Calculated properties

| Compound | Symmetry | Case | Theory | Minimum Cl-W distance [Å] | Distance between the Cl atom and the closest W site of the perfect lattice [Å] |
|---|---|---|---|---|---|
| tungsten | Im-3m, cubic | interstitial Cl atom, lowest-energy site, Cl coordinated by 4 W | r2SCAN | 2.16 | 1.77 |